First-principles data

Calculations on the etch step (*O)SiF3 + ClF3(g) → *OClF2 + SiF4(g) (ClF3 breaking the last Si-O back bond; once the site has reacted with 1 HF) on α-quartz SiO2(0001) with 9.7 × 10¹⁴ F atoms/cm² (simulation box with 1.44 nm² in-plane area) with r2SCAN+rVV10 (remark: one edge is a state of the slab's back) yield a highest occupied level of the slab (before the step, relative to vacuum) of -9.24 eV, a lowest unoccupied level of the slab (before the step, relative to vacuum) of -2.68 eV, a highest occupied level of the slab (after the step, with any gaseous product gone, relative to vacuum) of -9.04 eV and a lowest unoccupied level of the slab (after the step, with any gaseous product gone, relative to vacuum) of -5.58 eV.
With r2SCAN+rVV10, we obtain for the etch step H(g) → H (on the site's neighbour Si), with the surface's Si-Si parted (the first reaction of H• near the Ge-Si back bond of (*Ge)(*Si)(*SiCl)GeCl) on Si0.5Ge0.5(100)-(2×1), with one Cl on each dimer atom (near the site: one Si that starts bonded to Si at 2.35, Si at 2.37, Si at 2.38 and Ge at 2.41 Å, 1.22 nm² cell) (remark: its k-points omit Γ, so the gap may be too wide; one random arrangement of the alloy) a highest occupied level of the slab (before the step, relative to vacuum) of -6.30 eV and a lowest unoccupied level of the slab (before the step, relative to vacuum) of -4.82 eV.